Simulation summary

* RhY₃Zn₂ [#123], Co substituting for Rh, substitution level 1/4: mBEEF density of states within about 0.4 eV of the Fermi level 0.654 states/eV per atom, spin polarisation near the Fermi level -0.55 %, net spin moment of the cell 0.922 μB, largest spin moment on one atom 1.643 μB
* plutonium (Pu) [#70], (0 1 0) facet, film 6.9 angstroms in thickness: HSE06 (remark: doubtful: it includes the strain energy of another functional's geometry) surface energy 1.89 J/m2